Na₃Fe₂O₅ (P2₁) was studied in r2SCAN+U, where its largest local moment equals 3.45 Bohr magnetons, its μ_0M_s equals 0.00 T and its energy change from FM to the most stable non-FM ordering equals -89 meV per magnetic atom.
Within DFT (r2SCAN), Co₄NiRh (P6̄) is found to have a largest local moment of 1.99 Bohr magnetons, a μ_0M_s of 1.52 T, an absolute DOS spin polarization at EF of 71 % and an energy change from FM to the most stable non-FM ordering of 129 meV per magnetic atom.